{"compound": "CsCu3O2", "space_group": "No. 164", "method": "DFT (r2SCAN)", "electronic permittivity": 4.49, "lowest optical vibration at Γ [cm⁻¹]": 43, "highest vibration at Γ, with the longitudinal shift [cm⁻¹]": 640}
{"compound": "PbCl2", "space_group": "No. 225", "method": "DFT (r2SCAN)", "electronic permittivity": 4.25, "lowest optical vibration [cm⁻¹]": 68, "highest vibration at Γ, with the longitudinal shift [cm⁻¹]": 192, "lab value": "PbCl2 (Pnma): electronic permittivity = 4.5 (square of refractive index)"}
{"compound": "PbYBiSe4", "space_group": "P2/m", "method": "DFT (r2SCAN)", "electronic permittivity": 13.56, "lowest optical vibration at Γ [cm⁻¹]": -37, "highest vibration at Γ, with the longitudinal shift [cm⁻¹]": 202, "mean Born charge of Pb [e]": 5.59, "largest principal refractive index": 3.73}
{"compound": "Ba2CaF6", "space_group": "No. 139", "method": "DFT (r2SCAN)", "electronic permittivity": 2.26, "lowest optical vibration [cm⁻¹]": 64, "top vibration frequency [cm⁻¹]": 389}